formula	system	theory	remark	distance from the film's outermost cations to the electrode's first plane [Å]	buckling of the electrode's first plane [Å]	Bader charge of the nearer half of the electrode [e/nm²]	mean Bader charge of the film's outermost O [e]	greatest height of the film's O beyond its outermost cations [Å]
MFM capacitor at V = 0 (film: Pca21 Hf0.5Zr0.5O2 (001), both electrodes: TiN (111) with Ti termination)	8 cation planes thick, ordered alloy, rock-salt TiN strained to fit the film, abrupt single-domain model, polarization counted from cubic fluorite, with Y in place of all the outermost cations and 1/2 O removed for each outermost cation at its top interface, polarized toward the top interface, at the interface that the polarization points away from	r2SCAN+rVV10	not checked against measurements	2.77	0.17	6.11	-1.40	1.67